Calculated properties

Formula & Symmetry & Case & Functional & Remark & Result \\
\hline
B2 PdAl & - & Hg$_{\mathrm{Al}}$ center, substitution level 1/16 & AM05 & doubtful: it includes the strain energy of another functional's geometry & substitution energy 1.4 eV \\
CsCuCdSe2 & Cmme & I substituting for Se, 1 in 12 & r2SCAN+rVV10 & doubtful: the moment doesn't fit the electron count, so bands are partly filled on this k-mesh & theoretical widest band gap in the vicinity of the Fermi level 0.734 eV; theoretical occupied-unoccupied gap 0.000 eV \\